{"formula": "Al6CrMn", "sg": "P4/mmm", "xc": "GGA-PBEsol", "magnetization M [μB/atom]": 0.36}